formula	system	theory	remark	core-level N 1s binding energy (from the vacuum level of the adsorbate-free surface, calibrated to one measured line) [eV]
hydroxylated monoclinic HfO₂(1̄11) surface (2.3 terminal OH/nm², 2.3 bridging OH/nm²)	N atom (in C4H12N2Sb; bonded to 2 C and Sb, and to Hf of the surface; one of 2 alike) of the adsorbed product of the step O-H* + Sb(NMe2)3 → O-Sb(NMe2)2* + HNMe2, coverage 0.76 per nm²	HSE06 ΔSCF on r2SCAN+rVV10 geometries	its lab check passed, but had no case like this; the product may have lower forms; less sure, as electrons probably drifted into a level that the hole pulls down	403.91